Computed values

| compound | symmetry | system | method | remark | result |
|---|---|---|---|---|---|
| Tl2In2BrCl5 | P1, no. 1 | - | r2SCAN | - | mean electronic relative permittivity 3.914; long-wavelength refractive index (mean over directions) 1.978 |
| BaSrBiF | P4/nmm, no. 129 | - | r²SCAN+D3(BJ) | doubtful | mean electronic relative permittivity 6.555; long-wavelength refractive index (mean over directions) 2.560 |
| CdMg3ZnS2Te3 | Cm | -2.4% biaxial strain in the (001) plane, other dimensions held | PBEsol | doubtful | mean electronic relative permittivity 6.239; long-wavelength refractive index (mean over directions) 2.498 |
| LaYTl2Te2S2 | P2/m, no. 10 | - | PBEsol | doubtful | mean electronic relative permittivity 9.116; long-wavelength refractive index (mean over directions) 3.019 |
| SrAlGaTe4 | I222 | - | PBEsol | doubtful | mean electronic relative permittivity 9.150; long-wavelength refractive index (mean over directions) 3.025 |
| BeCd4Se5 | I-4, no. 82 | - | PBEsol | doubtful | mean electronic relative permittivity 7.525; mean lattice thermal conductivity at 300 K 4.412 W/(m K); lattice thermal conductivity across the c axis at 300 K 4.545 W/(m K); lattice thermal conductivity along the c axis at 300 K 4.145 W/(m K); mean lattice thermal conductivity at 300 K with a single isotope of each element 4.479 W/(m K); long-wavelength refractive index (mean over directions) 2.743 |
| GaAlS2Se | Cm | +1% biaxial strain in the (100) plane | r²SCAN+D3(BJ)-ATM | - | mean electronic relative permittivity 5.231; long-wavelength refractive index (mean over directions) 2.287 |
| CaLa2SiO6 | R-3, no. 148 | - | EV93 | - | mean electronic relative permittivity 4.585; long-wavelength refractive index (mean over directions) 2.141; birefringence (extraordinary less ordinary index) -0.053 |
| Fr3TeSe | P-6, no. 174 | - | r2SCAN | - | mean electronic relative permittivity 3.977; long-wavelength refractive index (mean over directions) 1.994 |
| Al3PAsSb | Imm2 | - | PBEsol | doubtful | mean electronic relative permittivity 10.20; long-wavelength refractive index (mean over directions) 3.193 |
| In2Al5As4P3 | R3m, no. 160 | +1% (0001) biaxial strain, out-of-plane dimension fixed | PBEsol | doubtful | mean electronic relative permittivity 9.992; long-wavelength refractive index (mean over directions) 3.161 |
| BiTaO4 | C2/c, no. 15 | - | SG4 | - | mean electronic relative permittivity 6.310; long-wavelength refractive index (mean over directions) 2.512 |